Formula, Functional, ΔEST (singlet minus triplet) [eV]
"OV⁰ in 3C-SiC with side Ge at (−1, −1, 0)% strain, 6.4% ¹³C and 0.5% ²⁹Si", r2SCAN with broken-symmetry determinants, 0.20
"NV (charge state −1) in diamond with a C-13 isotope fraction of 1.45% under an applied strain of (+1.5, −0.5, 0)%", r2SCAN with broken-symmetry determinants, 0.27
"OV⁰ defect in cubic SiC at a strain of (+0.5, +0.5, −2)%", r2SCAN with broken-symmetry determinants, 0.18